Simulation summary

crystal  space group  functional  result
LuNi  Pm-3m  HISS  computed band gap 0.00 eV
Al4P2AsSb  Pmm2  r2SCAN  hole mass (harmonic mean over directions) 0.367 m_e; highest zone-centre vibration of the computed cell 403.8 cm⁻¹